Simulation summary

- CaRh2O6 (P-31m), neutral Rh interstitial, 27-atom cell, from the pure elements: MACE-MPA-0 (machine-learned potential) ΔE_f -1.40 eV
- Cd6STe5 (P3m1), neutral F interstitial, 36-atom cell, from the pure elements: SevenNet-l3i5 (machine-learned potential) ΔE_f -2.39 eV
- monoclinic C2 Mo3 N2 Ti5 (C2), point defect V_Ti× (site 1 of 4), 36 atoms per supercell, pure elements as reference: DFT (r2SCAN) ΔE_f 3.17 eV
- orthorhombic In2 S1 Te2 (Fdd2), point defect Neᵢ×, 30 atoms per supercell, pure elements as reference: hybrid DFT (HSE06) ΔE_f 0.09 eV
- monoclinic ordered GeS₀.₅Te₀.₅ (Cc), point defect V_Te×, 32 atoms per supercell, pure elements as reference: DFT-PBEsol ΔE_f 1.68 eV
- tetragonal Ta₃TiVC₅ (tantalum titanium vanadium carbide) (I4mm), point defect v_Ta× (site 3 of 3), 50 atoms per supercell, pure elements as reference: DFT (r2SCAN) ΔE_f 4.20 eV
- monoclinic Hf₂Se₃ (hafnium selenide) (P2₁/m), point defect Seᵢ×, 30-atom simulation cell, Se-rich chemical potentials: hybrid DFT (HSE06) (remark: doubtful: it includes the strain energy of another functional's geometry) ΔE_f 1.68 eV
- tetragonal TaWMoSi₆ (tantalum tungsten molybdenum silicide) (I4mm), point defect V_Si× (next to 1 Mo, 5 Si and 4 W), 36 atoms per supercell, pure elements as reference: DFT (r2SCAN) (remark: doubtful) ΔE_f 2.93 eV
- W2MoN3 (C2), neutral N vacancy, 36-atom cell, from the pure elements: hybrid DFT (HSE06) (remark: doubtful: it includes the strain energy of another functional's geometry) ΔE_f -0.47 eV
- rhombohedral Ca₃Lu₄O₉ (calcium lutetium oxide) (R3), point defect Luᵢ×, 32 atoms per supercell, pure elements as reference: SevenNet-l3i5 (machine-learned potential) ΔE_f 2.48 eV
- Ca5Ge3 (I4/mcm), neutral He interstitial, 32-atom cell, Ge-rich: DFT (r2SCAN) ΔE_f 0.44 eV
- Cd3SSe2 (P63mc), neutral Cd interstitial, 48-atom cell, from the pure elements: DFT (r2SCAN) (remark: doubtful) ΔE_f 2.01 eV
- CdSb2 (I4122), neutral Cd interstitial, 24-atom cell, Cd-rich: PET-MAD-S 1.6 (machine-learned potential) ΔE_f 0.46 eV
- orthorhombic Ca₂AgN (calcium silver nitride) (Cmcm), point defect Bᵢ×, 32 atoms per supercell, pure elements as reference: DFT-PBEsol (remark: doubtful: it relaxed to a cell whose proportions differ from the given one's by over 8%) ΔE_f 0.50 eV
- monoclinic HfSnS₄ (hafnium tin sulfide) (C2/m), point defect Hfᵢ×, 36 atoms per supercell, pure elements as reference: HSE06+D3(BJ) (remark: doubtful: it includes the strain energy of another functional's geometry) ΔE_f -3.19 eV
- rhombohedral Cd6 S5 Se1 (R3), point defect Se_S× (site 1 of 3), 24 atoms per supercell, pure elements as reference: DFT-PBEsol ΔE_f 0.18 eV
- cubic Ge4 N8 Si1 Sn1 (F4̄3m), point defect V_N× (next to 3 Ge and 1 Sn), 28 atoms per supercell, pure elements as reference: MACE-MPA-0 (machine-learned potential) ΔE_f 1.22 eV
- tetragonal Mg₂HfIn intermetallic (P4/mmm), point defect In_Mg×, 32 atoms per supercell, pure elements as reference: OFR2 (remark: doubtful: it includes the strain energy of another functional's geometry) ΔE_f -0.47 eV
- tetragonal MgZr₂Ti intermetallic (P4/mmm), point defect Hᵢ×, 36 atoms per supercell, pure elements as reference: hybrid DFT (HSE06) (remark: doubtful: it includes the strain energy of another functional's geometry) ΔE_f -0.86 eV
- tetragonal As1 Ge5 La8 (I4̄), point defect Cᵢ×, 28 atoms per supercell, pure elements as reference: PET-MAD-S 1.6 (machine-learned potential) ΔE_f 1.36 eV
- tetragonal Ti₆CuZn intermetallic (P4/mmm), point defect Cu_Zn×, 32 atoms per supercell, pure elements as reference: DFT (r2SCAN) ΔE_f 0.59 eV
- trigonal Sc₂InAl₃N₆ (scandium indium aluminum nitride) (P3̄m1), point defect In_Sc×, 48 atoms per supercell, pure elements as reference: DFT (LDA) (remark: doubtful: it includes the strain energy of another functional's geometry) ΔE_f 4.86 eV
- orthorhombic Ge1 Sr2 Te4 (Ama2), point defect V_Te× (site 2 of 3), 28 atoms per supercell, pure elements as reference: DFT (r2SCAN) ΔE_f 1.70 eV
- tetragonal In₂Al₅Sb₇ (indium aluminum antimonide) (I4̄m2), point defect Sb_In×, 28 atoms per supercell, pure elements as reference: DFT (r2SCAN) ΔE_f 1.90 eV